First-principles data

CuGaGeP3 (P2)
functional: r2SCAN+rVV10
mass density: 4.38 g cm⁻³
energy relative to competing phases: 73 meV/atom
cohesive energy Ec: 3.84 eV/atom
DOS(EF): 0.15 per eV per atom

Mg2MoSe3 (P-1)
functional: r2SCAN+rVV10
computed band-gap energy: 1.56 eV